The (110) surface plane of orthorhombic Pd₃Se in Cmcm (9.1-Å-thick slab) was studied in r2SCAN+SOC (remark: doubtful: it includes the strain energy of another functional's geometry), where its surface energy per unit area equals 1.10 J/m2.
Within r2SCAN, CuAgCdGeSTe3 in P1 is found to have an energy of mixing ΔE_mix (reference states: Cu₂CdGeSTe₃ and Ag₂CdGeSTe₃, both in space group Cm) of -0.721 meV atom⁻¹.
The (11-20) surface plane of rhombohedral GaBiO₃ in R-3 (7.8-Å-thick slab) was studied in HISS, where its theoretical E_gap equals 4.61 eV.
Within HSE06, tetragonal Ag₂BaF₈ in I422 is found to have a theoretical largest E_g near the Fermi energy of 3.996 eV and a theoretical energy gap between occupied and unoccupied states of 3.996 eV.